First-principles data

1. clean Mo(110), 1,2,4-triazole adsorbed, surface cell area 1.12 nm²: rev-vdW-DF2//r²SCAN+rVV10 (remark: this method missed its lab check on desorption) E_ads of the molecule (negative = bound) -2.12 eV
2. clean Co(0001), tetrakis(dimethylamido)hafnium adsorbed on a full inhibitor layer of (dimethylamino)trimethylsilane (bound by SiMe3(NMe2) → SiC5H14N* + ½ H2; 2.0 per nm²), less one molecule per cell,, surface cell area 1.47 nm²: r²SCAN+rVV10 (remark: not checked against measurements) E_ads of the molecule (negative = bound) -1.16 eV
3. amorphous Al2O3 with 7.2 OH per 100 Å² of surface, MoO2Cl2 adsorbed on a full inhibitor layer of acetic acid (bound by AcOH + OH* → C2H3O2* + H2O; 5.4 per nm²), less one molecule per cell,, surface cell area 1.11 nm²: HSE06-D3(BJ)//r²SCAN+rVV10 (remark: not checked against measurements; one patch of a glass that a learned potential made; the reference layer relaxed to a lower form; the slab has a lower form) E_ads of the molecule (negative = bound) -1.22 eV
4. amorphous HfO2 with 6.7 OH per nm², (cyclopentadienyl)tris(dimethylamido)hafnium adsorbed on a full inhibitor layer of trichloro(propyl)silane (bound by Si(nPr)Cl3 + H* → SiC3H7Cl2* + HCl; 2.5 per nm²), less one molecule per cell,, 1.19 nm² cell: optB88-vdW//r²SCAN+rVV10 (remark: not checked against measurements; one patch of a glass that a learned potential made) E_ads of the molecule (negative = bound) -1.41 eV
5. clean Cu(111), bis(ethylcyclopentadienyl)ruthenium adsorbed on a full inhibitor layer of benzotriazole (bound by benzotriazole → C6H4N3* + ½ H2; 4.7 per nm²), surface cell area 1.48 nm²: optB88-vdW//r²SCAN+rVV10 (remark: not checked against measurements) E_ads of the molecule (negative = bound) -0.76 eV
6. bare Ru(0001), MoO2Br2 adsorbed, 1.01 nm² cell: optB88-vdW//r²SCAN+rVV10 (remark: not checked against measurements; the adsorbed molecule has a nearly broken bond) E_ads of the molecule (negative = bound) -3.56 eV
7. clean W(110), bis(acetylacetonato)dioxomolybdenum adsorbed on a full inhibitor layer of aniline (bound by aniline → C6H6N* + ½ H2; 2.0 per nm²), surface cell area 1.48 nm²: optB88-vdW//r²SCAN+rVV10 (remark: not checked against measurements) E_ads of the molecule (negative = bound) -4.18 eV
8. clean TiN(100) surface, RuO4 adsorbed on a full inhibitor layer of HCOOH (bound by HCOOH → CHO2* + ½ H2; 5.6 per nm²), less one molecule per cell,, surface cell area 1.78 nm²: rev-vdW-DF2//r²SCAN+rVV10 (remark: not checked against measurements) E_ads of the molecule (negative = bound) -3.78 eV
9. amorphous WO3 with 4.1 × 10¹⁴ OH/cm² (model of W native oxide), MoCl5 adsorbed on a full inhibitor layer of (dimethylamino)trimethylsilane (bound by SiMe3(NMe2) + H* → SiC3H9* + C2H7N; 2.7 per nm²), surface cell area 1.46 nm²: HSE06-D3(BJ)//r²SCAN+rVV10 (remark: not checked against measurements; one patch of a glass that a learned potential made) E_ads of the molecule (negative = bound) -0.64 eV
10. amorphous SiO2 with 4.1 OH per 100 Å² of surface, MoCl5 adsorbed on a full inhibitor layer of acetic acid (bound by AcOH + OH* → C2H3O2* + H2O; 3.4 per nm²), less one molecule per cell,, surface cell area 1.45 nm²: HSE06-D3(BJ)//r²SCAN+rVV10 (remark: not checked against measurements; one patch of a glass that a learned potential made; the slab has a lower form) E_ads of the molecule (negative = bound) -1.10 eV
11. Si(100)-2×1:Cl, with a single Cl on every dimer atom, aniline adsorbed, surface cell area 1.18 nm²: rev-vdW-DF2//r²SCAN+rVV10 (remark: not checked against measurements) E_ads of the molecule (negative = bound) -0.35 eV
12. NH2/NH3-terminated AlN(0001), with NH2 on 3/4 and NH3 on 1/4 of the topmost Al atoms, trichloro(cyclopentadienyl)hafnium adsorbed, surface cell area 1.00 nm²: optB88-vdW//r²SCAN+rVV10 (remark: not checked against measurements; the polar slab has an unscreened field) E_ads of the molecule (negative = bound) -0.76 eV
13. hydroxylated m-ZrO2(-111) with 4.5 × 10¹⁴ bridging OH/cm², tetrakis(dimethylamido)zirconium adsorbed on a full inhibitor layer of bis(dimethylamino)dimethylsilane (bound by SiMe2(NMe2)2 + H* → SiC4H12N* + C2H7N; 2.3 per nm²), surface cell area 1.33 nm²: HSE06-D3(BJ)//r²SCAN+rVV10 (remark: not checked against measurements; the reference layer relaxed to a lower form) E_ads of the molecule (negative = bound) -0.70 eV
14. Cu2O(100) with 5.6 bridging OH per nm² (a model of copper's native oxide), HfCl4 adsorbed on a full inhibitor layer of butylphosphonic acid (bound by BuPO3H2 + OH* → PC4H10O3* + H2O; 5.6 per nm²), less one molecule per cell,, 1.43 nm² cell: HSE06-D3(BJ)//r²SCAN+rVV10 (remark: not checked against measurements; the adsorbed precursor has a lower state, perhaps behind a barrier; the reference layer relaxed to a lower form) E_ads of the molecule (negative = bound) -0.60 eV
15. 2×1 reconstruction of the Si0.5Ge0.5 (100) surface terminated with one hydrogen per dimerized atom, (dimethylamino)trimethylsilane adsorbed, surface cell area 1.22 nm²: HSE06-D3(BJ)//r²SCAN+rVV10 (remark: not checked against measurements; one random arrangement of the alloy) E_ads of the molecule (negative = bound) -0.59 eV
16. β-Si3N4(0001) with 6.0 OH/nm² and 6.0 NH/nm², MoCl5 adsorbed, surface cell area 1.50 nm²: r²SCAN+rVV10 (remark: not checked against measurements; includes a surface proton's move; the slab has a lower form) E_ads of the molecule (negative = bound) -1.64 eV